## A15 niobium-germanium [Pm-3n], dilute limit of Sb doping
r2SCAN results
solution energy of Sb on the Ge site: -1.58 eV
solution energy of Sb on the Ge site at saturation: -0.13 eV
volume change per Sb atom substituting for Ge: 5.8 Å3